Calculated properties

With r2SCAN on r2SCAN+rVV10 geometries, we obtain for a surface Hf atom (bonded to 6 O, and to C of the adsorbate; 0.7 Å below the adsorbate-free surface's top heavy atom) beside the adsorbed product of the step GaEt3 → GaEt2* + Et* on HfO₂(1̄11) (monoclinic, clean surface) (at a coverage of 0.76/nm²) (remark: the product may have lower forms) a Bader effective charge of hafnium in the ground state of 2.59 e and a QTAIM charge of Hf in the presence of the core hole, including the hole's charge of 2.66 e.